First-principles data

Ag3Au3In [P63/m], (0001)-oriented surface by DFT-r2SCAN -> γ_surf 0.8 J/m²
Ba2CuScO4 [P4/mmm] by AFQMC on cohesion (with the RPA's size correction) -> cohesive energy from auxiliary-field quantum Monte Carlo 5.558 eV/atom, relative correlation contribution to the cohesive energy 37 %